PBEsol predicts that PtSbSe (Pmn21) has a density of states within about 0.2 eV of the Fermi level of 0.496 states/eV per atom, a shear modulus (Hill average) of 32.42 GPa, a Young's modulus (Hill average) of 88.79 GPa, a Drude plasma energy (mean over directions) of 4.377 eV, a resistivity times mean free path, ρλ (mean over directions) of 15.34 10⁻¹⁶ Ω m² and a Poisson's ratio (Hill average) of 0.369.